HSE06 gives in-layer S_int in 2H-MoS2 (free-standing monolayer, ε_xx = ε_yy = −2%) (remark: the same atoms are lower as another defect; not checked against measurements) a binding energy of the free neutral atom to the sheet (positive if bound) of -4.77 eV.
r2SCAN+rVV10 gives Li adsorbed on free-standing monolayer 1T-PtSe2 (remark: not checked against measurements) a binding energy of the free neutral atom to the sheet (positive if bound) of 2.14 eV.